DFT results

PbGe3Si2N8 in R-3m, no. 166
functional: DD-r2SCANH
computed minimum direct energy gap: 2.179 eV